Calculated properties

Calculations on an O atom (bonded to 1 In, 1 Ga and 1 Zn; 2.76 Å from the defect) at an O vacancy holding one H (charge -1; as H on metal; the missing O was bonded to 3 In and 1 Ga; nearest metals Ga at 1.9 Å, In at 2.6 Å, In at 2.7 Å, In at 3.1 Å and Ga at 3.2 Å) in amorphous InGaZnO4 of low density (5.53 g/cm³) with r2SCAN (remark: such values missed their lab check; a learned potential made the glass; metals trap two of the electrons, and in HSE06 such forms are almost never as stable as charge +1; includes a lasting rearrangement of the glass) yield a C_Q(¹⁷O) of 4.44 MHz and an electric field gradient asymmetry parameter of 0.62.